Calculated properties

compound, symmetry, case, method, remark, result
gas-phase ion-pair formation e⁻ + Te(tBu)F → Te(tBu)⁺ + F⁻ + e⁻, -, -, ωB97M-V//ωB97X-D3(BJ), not checked against measurements, thermochemical onset at 0 K 8.25 eV
amorphous SiCN:H with a hydrogen content of 39 at.% (simulation cell Si₃₆N₂₂C₂₈H₅₄), -, "reaction Si-C + NH3 → Si-NH2 + H-C of one molecule with one Si-C bond, a single 1.92 Å bond, picked for its low TS energy, between the attacked Si (bound to 2 N, 2 C) and the leaving C (bound to 1 H, 3 Si, angles to the bond 93°, 102°, 146°)", PBE0-D3(BJ) on r2SCAN+rVV10 geometries, "barely checked against measurements; the glass is a bond-switching model; probably about 0.2 eV too low, to judge by coupled cluster on molecules", energy of the activated complex relative to the free gas and the bare glass 0.72 eV; reaction barrier measured from the molecule's most stable state beside the bond 1.16 eV
SiC(CH₃)(NCH₃)₂* → Me-amd* + Si* on the Ru(101̄1) surface, -, "Me-amd: N,N'-dimethylacetamidinate", harmonic transition-state theory on rev-vdW-DF2, this method missed its lab check on barriers, "decadic logarithm of the forward rate coefficient in s⁻¹ at 200 °C 12.0; decadic logarithm of the forward rate coefficient in s⁻¹ at 300 °C 12.2; decadic logarithm of the forward rate coefficient in s⁻¹ at 400 °C 12.3; log10 k_b (s⁻¹ per site, unit coverages) at 300 °C -0.8"
interstitial H in amorphous InGaZnO4, -, "charge -1, with H bonded to Ga at 1.75 Å, In at 2.00 Å, and 2.41 Å from the nearest O", r²SCAN, a learned potential made the glass; this method's wavenumbers just missed their lab check, "highest hydrogen mode frequency, harmonic 1302 cm⁻¹; Bader charge of H -0.47 e"
bare W(110), -, "reaction pyridine → C5H4N* + H* (by C-H scission), 1.13 nm² cell, gas at 10 Pa", transition-state theory on r2SCAN+rVV10, this method missed its lab check on sticking probabilities, "Arrhenius parameter E_a for the rate constant from the adsorbed state at 250 °C 0.67 eV; log10 of the attempt frequency for reaction from the adsorbed state in s⁻¹ at 250 °C 13.5; log10(k/s⁻¹) from the adsorbed state at 250 °C 7.0; log k_b (base 10, backward reaction, s⁻¹) at 250 °C 3.5; log10 of the reaction probability at 250 °C 0.0"
bare amorphous HfO2, -, "reaction Hf(CH3COO)* + CH3COOH(g) → Hf(CH3COO)2* + H* (on O) at a top Hf atom (originally bonded to 5 O), 1.19 nm² cell", ωB97M-V//r2SCAN+rVV10, not checked against measurements; a state may be metastable; one patch of a glass that a learned potential made, ligand uptake energy (negative = exothermic) -1.95 eV
the reaction SiHI* → SiI* + H* on Si-terminated C54-TiSi2(111), -, -, RPBE//rev-vdW-DF2, -, "E_TS − E_IS, with the adsorbed reactant as initial state 0.52 eV"
bare TiN(100), -, "tricarbonyl(trimethylenemethane)ruthenium adsorbed on a full inhibitor layer of HCOOH (bound by HCOOH → CHO2* + ½ H2; 5.6 per nm²), 1.78 nm² cell", transition-state theory on optB88-vdW//r2SCAN+rVV10, not checked against measurements; with estimated vibrations, log10 of the rate coefficient for molecular desorption in s⁻¹ at 150 °C 11.0; log10 of the rate coefficient for molecular desorption in s⁻¹ at 250 °C 12.3
"rearranged form of bare β-Ga2O3(010), after replacing 5.1 O per nm² by S", -, 1.37 nm² surface cell, r2SCAN+rVV10, -, broken backbonds per supercell 0.0
the gas-phase dissociation ClO2 → ClO + O, -, -, PBE0-D3(BJ)//ωB97X-D3(BJ), not checked against measurements, D_0 2.57 eV
"amorphous Si₃N₄ film surface with NH₂ and NH site densities of 4.3 and 4.3 nm⁻², respectively", -, "reaction N-H* + Ru(tmm)(CO)3 → N-Ru(CO)3(tmm·H)* (Ru(tmm)(CO)3 = tricarbonyl(trimethylenemethane)ruthenium) at a full inhibitor layer of 1,2,4-triazole (bound by triazole + NH2* → C2H2N3* + NH3; 3.4 per nm²), less one molecule per cell,, in-plane cell area 1.16 nm², pressure of the gas 10 Pa", transition-state theory on optB88-vdW//r2SCAN+rVV10, not checked against measurements; its edge-sharing tetrahedra may be unusually reactive; one patch of a glass that a learned potential made; the slab has a lower form; with estimated vibrations, log10(k/s⁻¹) from the adsorbed state at 250 °C -4.1
pristine RuAl (110) facet, -, "surface Ru atom (bonded to H, 6 Al and 4 Ru; level with the adsorbate-free surface's top heavy atom) beside reacted HCOOH (split into CHO2 (on Al and Ru) and H (on Ru)), adsorbed at an areal density of 1.00/nm²", PBEsol ΔSCF on r2SCAN+rVV10 geometries, "its lab check passed, but had no case like this; other products may be lower", Ru 3d5/2 CLS relative to the substrate component -0.07 eV
amorphous SiO₂ surface with an OH density of 4.1 nm⁻², -, "reaction O-SiH2(NEt2)* + H2O → O-SiH2(OH)* + HNEt2 (co-reactant's ligand exchange; following O-H* + SiH2(NEt2)2 → O-SiH2(NEt2)* + HNEt2; the grafted Si is bonded to one O of the surface), 1.45 nm² surface cell", RPBE//r2SCAN+rVV10, not checked against measurements; one patch of a glass that a learned potential made, "E_ads of the unreacted molecule (negative = bound) -0.13 eV; reaction energy after desorption of the gaseous product, relative to the separated reactants -0.82 eV"
peroxide-type STH defect (q = +2) in a-InGaZnO (In/Ga/Zn = 5/1/3), -, "mean of sites at the valence band edge, Fermi level at the conduction band edge, with respect to the perfect film", DD-PBE0, "a learned potential made the glass; not checked against measurements, and a related check on crystals missed", formation energy of the defect in the +2 charge state 3.17 eV
tetragonal-phase (P4mm) PbZr₀.₅Ti₀.₅O₃(001) with VO₂-terminated SrVO₃(001) top and bottom contacts shorted together, -, "17 cation planes thick, ending in PbO, ordered alloy, cubic perovskite SrVO3 strained to fit the film, abrupt single-domain model", r2SCAN+rVV10, "the same calculation in HSE06 missed its lab check; sensitive to spin; a band edge is near the Fermi level in r2SCAN+rVV10, so carriers may spill into the film", Schottky barrier for electrons Φ_Bn (P away from the contact) 1.30 eV; n-type SBH (polarization into the interface) 0.06 eV; hole Schottky barrier height with polarization pointing away from the interface 1.51 eV; hole barrier height for polarization directed toward the interface 2.76 eV
homogeneous gas reaction AlH(CH₃)₂ + OH → AlH(CH₂)(CH₃) + H₂O (abstraction route), -, -, transition-state theory with Eckart tunneling on PW6B95-D3(BJ)//ωB97X-D3(BJ), "in ωB97M-V at 300 °C it's limited by collisions, so only an upper bound; overstated, as the saddle lies below the reactants; the pair may be trapped as a complex", base-10 logarithm of the limiting high-pressure rate constant k_∞ in cm³ molecule⁻¹ s⁻¹ at 100 °C -9.2; base-10 logarithm of the limiting high-pressure rate constant k_∞ in cm³ molecule⁻¹ s⁻¹ at 200 °C -9.2; base-10 logarithm of the limiting high-pressure rate constant k_∞ in cm³ molecule⁻¹ s⁻¹ at 300 °C -9.1; base-10 logarithm of the limiting high-pressure rate constant k_∞ in cm³ molecule⁻¹ s⁻¹ at 400 °C -9.1
molybdenum (Mo), Im3̄m, substitutional Re impurity, PBEsol + defect scattering theory, spin-orbit coupling would change it, Δρ_0/c in the dilute limit 0.182 μΩ cm per at.%
wurtzite GaN, P63mc, "Cu on Ga's site, charge +1, spin 3/2, about C3v symmetry, nucleus: Cu with 4 N at 1.96 Å, part of the defect and with the most spin", DD-PBE0 on HSE06 geometries, -, net spin within the atom's Voronoi cell 0.841 electrons
LuAl, Pbcm, "at the r2SCAN equilibrium geometry, lattice constants ordered c < a < b", HSE, -, G/A (ballistic) across (001) 0.396 ×10¹⁵ S/m²; G/A (ballistic) across (100) 0.236 ×10¹⁵ S/m²; G/A (ballistic) across (010) 0.273 ×10¹⁵ S/m²; G/A (ballistic) across (110) 0.256 ×10¹⁵ S/m²; G/A (ballistic) across (101) 0.333 ×10¹⁵ S/m²; G/A (ballistic) across (011) 0.369 ×10¹⁵ S/m²
"bare Si(100), with buckled dimers (p(2×2))", -, "reaction Si3H8 → SiH(SiH3)2* + H*, 1.18 nm² cell", HSE06-D3(BJ)//r2SCAN+rVV10, not checked against measurements, energy change of reaction from isolated reactants to adsorbed products -2.65 eV
gas-phase ion-pair formation e⁻ + SiMe2(nPr) → SiMe(nPr)⁺ + CH3⁻ + e⁻, -, -, r2SCAN-D4//ωB97X-D3(BJ), not checked against measurements, thermochemical onset at 0 K 10.08 eV
gas-phase dissociative ionization e⁻ + AlCl2(OMe) → AlCl(OMe) + Cl⁺ + 2 e⁻, -, -, PBE0-D3(BJ)//ωB97X-D3(BJ), not checked against measurements, thermochemical onset at 0 K 17.86 eV
removal of one oxygen atom from an isolated FeOBr molecule to leave FeBr, -, -, r2SCAN-D4//ωB97X-D3(BJ), not checked against measurements; a ground state's spin is unsure, D_0 5.11 eV
Σ17 [11̄0](223) STGB of an fcc iridium bicrystal, -, -, r²SCAN, this method missed its lab check, "grain-boundary energy, γ_GB 1.416 J/m^2; grain-boundary free volume per unit area 0.20 Å"